1. Ga3InSe6 (P1): r2SCAN+rVV10 formation enthalpy -0.7 eV atom⁻¹
2. Rh2GaFe3O9 (R-3c): r2SCAN+U formation enthalpy -1.5 eV atom⁻¹